Simulation summary

HSE06 predicts that B on Si's site with added H near the interface of nitrided SiO2 on 4H-SiC(11-20) (Δz = 1.9 Å into 4H-SiC from interface 1) (remark: one site in one model) has a net spin moment (charge state +2) of 0.00 μB.
HSE06 gives a vacant Si site near the interface between a SiO₂ overlayer and Si₀.₇₅Ge₀.₂₅(110) constrained to the in-plane lattice of Si (0.8 Å from interface 1 on the Si₀.₇₅Ge₀.₂₅ side, at a site with 1 O and 3 Si nearest neighbours) (remark: one site in one model) a net spin moment (charge state -2) of 0.00 μB and a shortest distance across the vacancy, O-Si (charge state -2) of 1.64 Å.
HSE06+D3(BJ) gives the H interstitial near the amorphous SiO₂/monolayer MoS₂ interface (ML MoS₂, d = 0.4 Å from interface 1, coordinated by 1 O for q = +1 and by 1 S for q = -1) (remark: one site in one model; its depth differs with its charge) a net spin moment (charge state +1) of 0.00 μB, a length of the H atom's shortest bond, to O (charge state +1) of 0.988 Å and an intrinsic atomic orbital (IAO) charge of the H atom (charge state +1) of 0.41 e.
HSE06 gives a vacant oxygen site near the boundary between the HfO₂ overlayer and gallium-terminated GaAs(001) (0.4 Å into the amorphous HfO2 from interface 2, the lower cation-terminated (001) face of GaAs against HfO2, at a site bonded to 2 Ga + 1 Hf) (remark: one site in one model) a net spin moment (charge state +2) of 0.00 μB and a shortest distance across the vacancy, Ga-Hf (charge state +2) of 3.44 Å.
HSE06 gives an O-vacancy–2H complex near the interface of an Al₂O₃ overlayer on Al₀.₂₅Ga₀.₇₅N(0001) (0.8 Å deep in a-Al₂O₃ on Ga-face Al₀.₂₅Ga₀.₇₅N (0001), interface 1) (remark: one site in one model; the passivant doesn't stay bonded at the defect; its depth differs with its charge) a net spin moment (charge state +3) of 1 μB and a largest Hirshfeld spin of one atom, on Ga (charge state +3) of 0.43 μB.
HSE06 predicts that O on N's site with added H near the interface of Al2SiO5 on GaN(0001) (Ga-face GaN(0001)/Al₂SiO₅, interface no. 1, 4.1 Å on the GaN side) (remark: one site in one model) has a net spin moment (charge state +1) of 1 μB and a largest Hirshfeld spin of one atom, on Ga (charge state +1) of 0.31 μB.
HSE06 predicts that V_Si near the interface of ZrO₂ over SiO₂ on Si(001) (in Si, d = 1.7 Å from interface 1 (top Si(001) face/SiO₂), site CN = 4 (Si)) (remark: one site in one model) has a net spin moment (charge state -1) of 1 μB, a shortest distance across the vacancy, Si-Si (charge state -1) of 3.28 Å and a largest Hirshfeld spin of one atom, on Si (charge state -1) of 0.25 μB.
HSE06 gives a Si dangling bond (backed by two N and one O) with Al in place of the Si near the interface of SiO2 on Si3N4 (0.7 Å from interface 2 on the amorphous Si₃N₄ side) (remark: one site in one model) a net spin moment (charge state 0) of 0.00 μB, a length of the Al atom's shortest bond, to O (charge state 0) of 1.695 Å and an intrinsic atomic orbital (IAO) charge of the Al atom (charge state 0) of 1.27 e.
HSE06 predicts that extra H atom at an interstitial site near the amorphous ZrO₂/amorphous Al₂O₃ interface (site in a-Al₂O₃ at 1.4 Å from interface no. 2, bound to 1 O in the +1 state and to 1 Zr in the -1 state) (remark: one site in one model; the H stays a proton, with its electrons on the stack's own atoms) has a net spin moment (charge state 0) of 1 μB, a length of the H atom's shortest bond, to O (charge state 0) of 1.000 Å, an intrinsic atomic orbital (IAO) charge of the H atom (charge state 0) of 0.37 e and a largest Hirshfeld spin of one atom, on Zr (charge state 0) of 0.42 μB.
HSE06 gives phosphorus substituting for silicon with added hydrogen close to the interface between HfO₂ and Si(001) (top interface HfO₂/Si(001), no. 1, 0.4 Å on the Si side) (remark: one site in one model; the passivant doesn't stay bonded at the defect) a net spin moment (charge state +2) of 0.00 μB.
HSE06 gives extra C atom at an interstitial site near the amorphous SiO₂/amorphous InGaZnO₄ interface (depth 1.4 Å in amorphous InGaZnO₄ measured from interface 2, bonds to 1 Ga and 2 O in the +2 charge state and to 2 O and 1 Zn in the 0 state) (remark: one site in one model) a net spin moment (charge state +2) of 0.00 μB, a length of the C atom's shortest bond, to O (charge state +2) of 1.232 Å and an intrinsic atomic orbital (IAO) charge of the C atom (charge state +2) of 0.33 e.
HSE06 gives interstitial H near the interface of orthorhombic HfO2(100) on amorphous Al2O3 (6.3 Å into the orthorhombic HfO2 from interface 2, bonded to 1 O at charge +1, bonded to 2 Hf at charge -1) (remark: one site in one model; the H stays a proton, with its electrons on the stack's own atoms) a net spin moment (charge state 0) of 1 μB, a length of the H atom's shortest bond, to O (charge state 0) of 1.047 Å, an intrinsic atomic orbital (IAO) charge of the H atom (charge state 0) of 0.25 e and a largest Hirshfeld spin of one atom, on Hf (charge state 0) of 0.21 μB.
HSE06 predicts that V_Ga + 2 H near the Al₂O₃/GaN(0001) interface (Ga-face GaN(0001)/Al₂O₃, interface no. 1, 3.4 Å on the GaN side) (remark: one site in one model) has a net spin moment (charge state +5) of 0.00 μB.
HSE06 predicts that a Si dangling bond (backed by three Si, a centre of the Pb family) with added F near the interface of (110)-oriented Si with a HfO₂/SiO₂ stack on top (top interface SiO₂/Si(110), no. 1, 0.9 Å on the Si side) (remark: one site in one model) has a net spin moment (charge state 0) of 0.00 μB, a length of the F atom's shortest bond, to Si (charge state 0) of 1.619 Å and an intrinsic atomic orbital (IAO) charge of the F atom (charge state 0) of -0.52 e.
HSE06 predicts that nitrogen substituting for oxygen near the interface of amorphous HfO₂ on amorphous InGaZn₄O₇ (at a depth of 5.5 Å in amorphous HfO₂ from interface 2, 4-fold coordinated by Hf) (remark: one site in one model) has a net spin moment (charge state +1) of 0.00 μB, a length of the N atom's shortest bond, to O (charge state +1) of 1.482 Å and an intrinsic atomic orbital (IAO) charge of the N atom (charge state +1) of -0.56 e.
HSE06 predicts that Se-substitutional Mg in freestanding ML 2H-WSe₂ (remark: such sites, shapes and spins missed their lab check) has a net spin moment (charge +1) of 1 μB, a distance from the Mg atom to its nearest neighbour, W (charge +1) of 2.79 Å, a Bader charge of the Mg atom (charge +1) of 1.51 e, a net spin moment (charge 0) of 2 μB, a distance from the Mg atom to its nearest neighbour, W (charge 0) of 2.79 Å and a Bader charge of the Mg atom (charge 0) of 1.47 e.
HSE06 predicts that a Ge dangling bond (backed by two Si and one Ge) with added SH near the interface of SiO2 on relaxed Si0.25Ge0.75(001) (1.4 angstroms inside the Si₀.₂₅Ge₀.₇₅ from interface 1) (remark: one site in one model; its depth differs with its charge) has a net spin moment (charge state 0) of 0.00 μB.
HSE06-D3(BJ) on r2SCAN+rVV10 geometries gives a single F atom on free-standing graphene with a divacancy whose 4 edge carbons are substituted by N (at the top of the permeation barrier) a net spin moment of 1 μB.
HSE06 predicts that interstitial iron near the Si(001)/SiO₂ interface (model 2) (Δz = 1.5 Å into Si from interface 1, 4 O bonded in the +2 state, 6 Si in the -2 state) (remark: one site in one model) has a net spin moment (charge state -1) of 1 μB, a length of the Fe atom's shortest bond, to Si (charge state -1) of 2.199 Å, an intrinsic atomic orbital (IAO) charge of the Fe atom (charge state -1) of 0.18 e and a largest Hirshfeld spin of one atom, on Fe (charge state -1) of 1.36 μB.
HSE06 predicts that C on Ga's site with added H near the interface of SiO2 on the polar faces of GaN (Ga-face GaN(0001)/SiO₂, interface no. 1, 3.7 Å on the GaN side) (remark: one site in one model; the passivant doesn't stay bonded at the defect) has a net spin moment (charge state +2) of 0.00 μB.
rev-vdW-DF2 on r2SCAN+rVV10 geometries predicts that atomic selenium (one atom) on free-standing pristine ML 1H-WSe₂ (at the top of the permeation barrier) (remark: bonds of the sheet break open; new bonds form within the sheet; the top is a crossing of two spin states, not a saddle; changing places with one of the sheet's atoms may be far easier) has a net spin moment of 2 μB.
HSE06 gives V_O + N near the interface of a-HfO₂ on a-SiO₂ (0.3 Å from interface 1 on the amorphous HfO₂ side) (remark: one site in one model) a net spin moment (charge state 0) of 1 μB, a length of the N atom's shortest bond, to Si (charge state 0) of 1.721 Å, an intrinsic atomic orbital (IAO) charge of the N atom (charge state 0) of -0.77 e and a largest Hirshfeld spin of one atom, on N (charge state 0) of 0.75 μB.
HSE06 gives a Si dangling bond (backed by two Si and one Ge, a centre of the Pb family) with P in place of the Si near the interface of SiO2 on Si0.5Ge0.5(001) strained to Si (0.9 Å into the Si0.5Ge0.5 from interface 1) (remark: one site in one model) a net spin moment (charge state 0) of 0.00 μB, a length of the P atom's shortest bond, to Si (charge state 0) of 2.234 Å and an intrinsic atomic orbital (IAO) charge of the P atom (charge state 0) of -0.25 e.
HSE06 gives an N vacancy near the interface of Si3N4 on Si(111) (0.8 Å into the amorphous Si3N4 from interface 1, at a site bonded to 3 Si) (remark: one site in one model) a net spin moment (charge state 0) of 1 μB, a shortest distance across the vacancy, Si-Si (charge state 0) of 2.44 Å and a largest Hirshfeld spin of one atom, on Si (charge state 0) of 0.18 μB.
HSE06 predicts that Se-substitutional W in freestanding ML 2H-MoSe₂ (remark: such sites, shapes and spins missed their lab check) has a net spin moment (charge 0) of 0.0 μB, a distance from the W atom to its nearest neighbour, Mo (charge 0) of 2.40 Å, a Bader charge of the W atom (charge 0) of 0.56 e, a net spin moment (charge -1) of 1 μB, a distance from the W atom to its nearest neighbour, Mo (charge -1) of 2.41 Å and a Bader charge of the W atom (charge -1) of 0.45 e.
HSE06 predicts that N on O's site near the interface of amorphous Al2O3 on amorphous InGaZnO4 (1.4 Å into the amorphous Al2O3 from interface 2, at a site bonded to 3 Al) (remark: one site in one model) has a net spin moment (charge state 0) of 1 μB, a length of the N atom's shortest bond, to Al (charge state 0) of 1.851 Å, an intrinsic atomic orbital (IAO) charge of the N atom (charge state 0) of -0.77 e and a largest Hirshfeld spin of one atom, on N (charge state 0) of 0.75 μB.
HSE06 predicts that V_O + F near the interface of a-La₂O₃ on a-SiO₂ (6.1 Å from interface 1 on the amorphous La₂O₃ side) (remark: one site in one model) has a net spin moment (charge state +2) of 1 μB, a length of the F atom's shortest bond, to La (charge state +2) of 2.505 Å, an intrinsic atomic orbital (IAO) charge of the F atom (charge state +2) of -0.55 e and a largest Hirshfeld spin of one atom, on O (charge state +2) of 0.48 μB.
HSE06 predicts that an interstitial C defect in the near-interface region of an Al₂O₃/4H-SiC(0001) stack (Δz = 4.4 Å into 4H-SiC from interface 1 (Al₂O₃ on the (0001) Si face), bonded to 1 C + 2 Si when q = +2 and to 1 C + 3 Si when q = -2) (remark: one site in one model) has a net spin moment (charge state +1) of 1 μB, a length of the C atom's shortest bond, to C (charge state +1) of 1.309 Å, an intrinsic atomic orbital (IAO) charge of the C atom (charge state +1) of -0.42 e and a largest Hirshfeld spin of one atom, on C (charge state +1) of 0.32 μB.
HSE06 gives near-interface oxygen vacancy in a-Y₂O₃/a-SiO₂ (at a depth of 4.3 Å in amorphous SiO₂ from interface 1, 2-fold coordinated by Si) (remark: one site in one model) a net spin moment (charge state +2) of 0.00 μB and a shortest distance across the vacancy, Si-Si (charge state +2) of 4.46 Å.